Calculated properties

Calculations on the 30-degree Shockley partial in BN [F4̄3m] (Burgers vector b = 1/6⟨112⟩, ξ = ⟨110⟩, glide on (111), lowest-energy core configuration among those tried, dipole supercell, d_core–core = 12 Å) with r2SCAN (remark: not checked against measurements; the cell has little or no gap, so it may not be converged) yield a minimum B-N bond length at the B core of 1.48 Å and a length of the most extended boron–nitrogen bond at the boron core of 1.68 Å.

Calculations on the complex formed by C on the Si site and a Cu interstitial defect in quartz (SiO₂) [P3₂21] (charge +2, spin 1/2, about C1 symmetry, nucleus: O with 1 Si at 1.61 Å and 1 Cu at 1.80 Å, 1.8 Å from the atom with the most spin) with HSE06 (remark: the sign means little, as η is near 1) yield a ¹⁷O nuclear quadrupole coupling e²Qq/h of -4.51 MHz and an electric field gradient asymmetry parameter of 0.98.